First-principles data

* orthorhombic BiCuS (Pnma): r2SCAN volume 24 Å³/atom
* Ba2PdZn6 (P-3m1): r2SCAN volume 23 Å³/atom